DyPtAl (space group Pnma) by r2SCAN => rigidity modulus 40 GPa, Young's modulus 108 GPa
RuAl3 (space group P42/mnm) by r2SCAN => rigidity modulus 73 GPa, Young's modulus 183 GPa
KTiAs (space group P4/nmm) by r2SCAN => rigidity modulus 7 GPa, Young's modulus 18 GPa
Cs4FeRuO6 (space group Amm2) by r²SCAN+U => rigidity modulus 11 GPa, Young's modulus 30 GPa
Ba3AgHgSb3 (space group P-6) by r2SCAN => rigidity modulus 20 GPa, Young's modulus 50 GPa
Bi(IO3)(SO4) (bismuth iodate sulfate) (space group P21/c) by r²SCAN+rVV10 => rigidity modulus 35 GPa, Young's modulus 88 GPa
W7O18(PO4)2 (space group P321) by r²SCAN+U => rigidity modulus 32 GPa, Young's modulus 77 GPa
Ni2FeF6 (space group Pbcn) by r²SCAN+U => rigidity modulus 36 GPa, Young's modulus 97 GPa
MnO2 (space group Pbcn) by r²SCAN+U => rigidity modulus 145 GPa, Young's modulus 359 GPa
2H-TaTe2 (space group P63/mmc) by r²SCAN+rVV10 => rigidity modulus 22 GPa, Young's modulus 55 GPa
Nb6V3O11 (space group P-3m1) by r²SCAN+U => rigidity modulus 65 GPa, Young's modulus 160 GPa
Li2W4O8I3Br7 (space group P-1) by r²SCAN+rVV10 => rigidity modulus 11 GPa, Young's modulus 28 GPa
LiMgPtSn (space group F-43m) by r2SCAN => rigidity modulus 44.8 GPa, Young's modulus 117 GPa
CuZnSe2 (space group R3m) by PBEsol => rigidity modulus 20 GPa, Young's modulus 54 GPa
Ca2(O2)F2 (space group C2/m) by r²SCAN+rVV10 => rigidity modulus 32 GPa, Young's modulus 86 GPa
K2CuAuS4 (space group Amm2) by r2SCAN => rigidity modulus 8 GPa, Young's modulus 21 GPa
wayneburnhamite (Ca2Pb3Si3O11) by r²SCAN+rVV10 => rigidity modulus 35 GPa, Young's modulus 86 GPa
Mg3Hf2N4 (space group R-3m) by r2SCAN => rigidity modulus 80 GPa, Young's modulus 204 GPa
KNiO2 (space group P-1) by r²SCAN+U => rigidity modulus 25 GPa, Young's modulus 67 GPa
MgAl2B2 (space group P-3m1) by r²SCAN+rVV10 => rigidity modulus 52 GPa, Young's modulus 132 GPa
ErHg (space group Pm-3m) by r2SCAN => rigidity modulus 32 GPa, Young's modulus 84 GPa
Pd5AgHg2 (space group P4/mmm) by r2SCAN => rigidity modulus 30 GPa, Young's modulus 83 GPa
CuZn4O5 (space group I-4) by r²SCAN+U+rVV10 => rigidity modulus 33 GPa, Young's modulus 91 GPa
perovskite Sc3AlN by r2SCAN => rigidity modulus 94 GPa, Young's modulus 222 GPa [experiment: Young's modulus 249 GPa (cubic)]